First-principles data

near-interface Si dangling bond with three C back-bonds at SiO2/4H-SiC(11-20), depth 0.8 Å in 4H-SiC, interface 2; HISS (remark: one site in one model; shallow levels aren't counted); stable charge state at the VBM of 4H-SiC: 1 e; stable charge state at the CBM of 4H-SiC: -1 e